DFT results

formula	symmetry	theory	hydrogenic donor ionization energy ED [meV]	donor Bohr radius [Å]	static dielectric constant for point-charge screening
InCdBaLiSe4	I-4	r2SCAN	29.7	21.3	11.4
ThSiS4	P2_1/c	PBEsol	85.1	5.2	16.9
InS (indium monosulfide)	Pnnm	r2SCAN	36.9	14.4	13.4
Zn3In2GaAs3Te3	Pmm2	r2SCAN+rVV10	5.7	100.6	12.7
GeO (germanium monoxide)	P2_12_12_1	r2SCAN	56.2	9.3	13.4
Ca12Si3O20H4	P-4	r2SCAN	52.94	9.4	14.7
ZnGa2GeN4	P-42m	r2SCAN	26.1	27.5	10.0
SnS2 (tin disulfide)	Fd-3m	r2SCAN+rVV10	44.3	13.0	12.5
Sn4TeSe3	Cmc21	r2SCAN+rVV10	4.4	48.5	32.8
Bi7SbO12	P1	r2SCAN	4.9	40.3	37.4
Ga3ZnHgAs3Se2	Cm	r2SCAN+rVV10	3.9	130.6	14.2
BaZnO2 (barium zincate)	P3_121	r2SCAN	40.75	13.0	13.6
Hg2Ag2SiS5	C2	r2SCAN	6.5	54.8	20.3
HgAg2GeSe2S2	Pc	r2SCAN	6.7	76.0	14.0
Hg2Ag2SiSe3S2	C2	r2SCAN	6.1	62.8	18.7
Mg2Ca2SeS3	P2/c	r2SCAN	44.0	10.6	15.5